We ran r2SCAN+D3(BJ) on Na2La2Zr3O10 (I4/mmm) (remark: doubtful) and found that its directional harmonic mean hole mass ⟨1/m_h*⟩⁻¹ is 1.420 m₀.

We ran Stillinger-Weber (force field) on ordered CdSe0.4Te0.6 (I-4m2) and found that its cell volume per atom is 31.4 Å^3/atom.

When hcp iridium (P63/mmc) ((0001) biaxial strain, ε = -3%) is calculated with SevenNet-0 (machine-learned potential), the minimum optical phonon frequency ω_min at the Γ point (imaginary modes negative) is 52.32 1/cm.

When Al3AsSb2 (I-4m2) is calculated with PBEsol+D3(BJ), the m_e* is 0.16 m₀.

We ran PBE on Ba3AsBi (P63/mmc) (remark: doubtful) and found that its electronic density of states near the Fermi level (within about 0.2 eV) is 0.046 states/eV per atom.

We ran PBEsol on HgCl (mercurous chloride) (I41/amd) and found that its minimum optical phonon frequency ω_min at the Γ point (imaginary modes negative) is -223.2 1/cm.

We ran rigid-ion Morse (force field) on TiSiO4 (titanium orthosilicate) (Cmmm) (+1% biaxial strain parallel to (001), zero out-of-plane strain) (remark: without LO-TO splitting) and found that its top zone-centre optical mode is 928 1/cm.

We ran HSE06@PBE on Al6TeSe2S3 (Cm) and found that its calculated min. direct gap is 2.137 eV.